We ran PBEsol on HSE06 geometries on the (Ca_Ga + Fe_Ga) complex in GaN (charge 0, spin 2, about Cs symmetry, nucleus: Ga with 4 N at 1.93 to 1.98 Å, 3.13 Å from the atom with the most spin, mean of 2 alike) and found that its ⁶⁹Ga quadrupolar coupling constant CQ is 13.0 MHz and its site spin magnetisation (Voronoi-cell integration) is 0.008 electrons.

We ran HSE06 on C on O's site with added H near the interface of amorphous SiO2 on amorphous InGaZnO4 (model 2) (3.7 Å into the amorphous InGaZnO4 from interface 1) (remark: one site in one model) and found that its net magnetic moment (spin only) in charge state +2 is 1 μ_B and its largest Hirshfeld atomic magnetic moment, on C, in charge state +2 is 0.41 μ_B.